r2SCAN+D4 run on monoclinic (P3N3Br2Cl4)(Br2) (Cm, #8) finished: formation enthalpy = -0.5 eV atom⁻¹